DFT results

Within r2SCAN+rVV10 on rescaled rev-vdW-DF2 geometries, Ti-doped stepped Rh(211) (one dopant atom on the Rh site 2.2 Å below the surface) (remark: the same calculation in rev-vdW-DF2 missed its lab check on pure metals; the slab may have a lower magnetic state) is found to have a Ti_Rh defect formation energy with chemical potentials from solid Ti and solid Rh of -2.90 eV and a ΔE_seg (this site minus the equivalent site at 4.5 Å depth) of -0.52 eV.
Within r2SCAN+rVV10, a Mo atom (in ClMoO2; bonded to 2 O and Cl, and to 3 O of the surface) of the adsorbed product of the step O-H* + MoO2Cl2 → O-MoO2Cl* + HCl on hydroxylated MgO(111) surface with 13.1 bridging OH groups per nm² (1.09 nm⁻² coverage) (remark: the product may have lower forms) is found to have a Mo–O bond length of 1.70 angstrom, a Mo–Cl bond length of 2.44 angstrom, a d_min(Mo_ads–O_surf) of 1.85 angstrom, a max. Mo-O bond length (adsorbate-substrate) of 2.42 angstrom and a height h above the top non-H atom of the adsorbate-free slab of 1.6 angstrom.
Within DD-PBE0 on HSE06 geometries, a N-on-O substitution next to a B-on-Si substitution in low quartz (SiO2) (charge 0, spin 1, about C1 symmetry, nucleus: O with 1 B at 1.42 Å and 1 Si at 1.59 Å, 2.45 Å from the atom with the most spin) (remark: the ground state is unsure; HSE06, which gave the structure, may spread the hole too far) is found to have a ¹⁷O hyperfine coupling (A_xx + A_yy + A_zz)/3 of -1.31 MHz, an anisotropic ¹⁷O hyperfine coupling constant b (A∥ = a + 2b) of -2.46 MHz, a ¹⁷O quadrupole coupling constant of -6.55 MHz and a net spin within the atom's Voronoi cell of 0.025 electrons.
the aqueous cleavage of the Si-Sb bond of SiH2(OH)-SbH2 (a cluster model of antimony-doped silicon) by water (3 further explicit waters, in pure water, direct path with no adduct) was studied in PBE0-D3(BJ)/SMD//B3LYP-D4 (remark: this method missed its lab check), where its Gibbs free energy barrier at 25 °C (largest rise from the reactants or any preceding minimum) equals 60.4 kJ mol⁻¹ and its log10(k_Eyring/s⁻¹) per bond at 25 °C in pure water equals 2.2.
A Mn-on-Hf substitution in baddeleyite-type HfO2 (charge -2, spin 5/2, about C1 symmetry, nucleus: Mn with 7 O at 2.09 to 2.44 Å, part of the defect and with the most spin) was studied in PBEsol on HSE06 geometries (remark: not checked against measurements), where its C_Q(⁵⁵Mn) equals 15.9 MHz.
Within r²SCAN, the bcc Mo(110) / 4 atomic planes of Mo2N (fcc metal with ordered N in half of its octahedral holes)(001) / bcc Mo(110) junction (bottom-up layer order, 8:3:8 surface meshes in the common cell, largest strain 3.2%, in-plane misorientation of close-packed rows 8° between layers 1 and 2 and 8° between layers 2 and 3) (remark: this method missed its lab check; an idealized interface; a layer is distorted or partly rebuilt; a lower structure may exist) is found to have a work of adhesion W_ad of the interface between Mo2N and the top Mo layer of 4.19 J m⁻².
the gas-phase reaction SeH(NMe2) → Se + HNMe2 was studied in r2SCAN-D4//PBE0-D3(BJ) (remark: not checked against measurements; the saddle lies below the separated products; the products need a change of spin), where its one-step enthalpic barrier at 298 K equals 127.1 kJ mol⁻¹.
Within r2SCAN+rVV10, tetragonal P42/nmc HfO2 with Si substituting 6.25% of the cations (in-plane lattice fixed to the polar phase's (001) plane at 0% biaxial strain, most stable orientation of this phase, one Hf30Si2O64 special quasirandom structure) (remark: the tetragonal cell is distorted, and is tetragonal only on average) is found to have a V per cation of 33.02 Å^3 and a mean of the two in-plane normal stresses (positive in tension) of -0.6 GPa.